Calculated properties

formula; space group; theory; remark; formation energy [eV per atom]
BeSnAs2; #160; DFT (LDA); -; -0.1
ZrWO4; #7; vdW-DF-cx; doubtful: it includes the strain energy of another functional's geometry; -2.7